We ran r²SCAN on tetragonal Y₂Ni₃PdGa₄ [P4̄m2] and found that its electrons per atom (filled shells, Ga 4s) is 1.2, its band centre from the Fermi level (filled shells, Ga 4s) is -6.79 eV, its electrons per atom (filled shells, Ga 4p) is 2.4 and its band centre from the Fermi level (filled shells, Ga 4p) is -2.95 eV.
When hexagonal TiPdGe [P6₃mc] is calculated with r²SCAN, the plasma frequency is 2.48 eV, the rms Fermi velocity is 4.18 ×10⁵ m/s, the resistivity times mean free path is 36.2 ×10⁻¹⁶ Ω m², the lowest plasma frequency is 2.13 eV, the highest plasma frequency is 2.64 eV and the resistivity times mean free path along best axis is 34.3 ×10⁻¹⁶ Ω m².
We ran r²SCAN on orthorhombic Nb₂Mo₄Si₅ [Ibam] and found that its mean Bader basin volume (Nb) is 14.2 Å³, its mean Bader basin volume (Mo) is 14.8 Å³ and its mean Bader basin volume (Si) is 14.6 Å³.
We ran r2SCAN+U on rhombohedral Sr₃ZnNiO₆ [R3̄c] and found that its gap slope with pressure is 5.2 meV/GPa, its theoretical gap slope with log volume is -0.67 eV, its theoretical least direct gap slope with log volume is -1.02 eV and its hydrostatic bulk modulus is 128 GPa.
When Mg2Ir3Si [R-3m] is calculated with r²SCAN, the reflectance (450 nm) is 54 %, the reflectance (550 nm) is 56 %, the reflectance (633 nm) is 57 % and the reflectance (650 nm) is 57 %.
When Zr2Pd8Si [Immm] is calculated with r²SCAN, the mean Bader charge (Zr) is 1.80 e, the mean Bader charge (Pd) is -0.59 e and the mean Bader charge (Si) is 1.16 e.
We ran r2SCAN+U on MgGaMoO4 [Imma] and found that its electrons per atom (filled shells, Ga 4s) is 0.5, its band centre from the valence band top (filled shells, Ga 4s) is -6.96 eV, its electrons per atom (filled shells, Ga 4p) is 0.8, its band centre from the valence band top (filled shells, Ga 4p) is -4.97 eV, its electrons per atom (filled shells, Mo 4d) is 4.1 and its band centre from the valence band top (filled shells, Mo 4d) is -2.83 eV.
When orthorhombic Ti₃PdPt₂In₂Al [Amm2] is calculated with r²SCAN, the mean Bader charge (Ti) is 1.40 e, the mean Bader charge (Pd) is -1.74 e, the mean Bader charge (Pt) is -2.06 e, the mean Bader charge (In) is 0.03 e and the mean Bader charge (Al) is 1.61 e.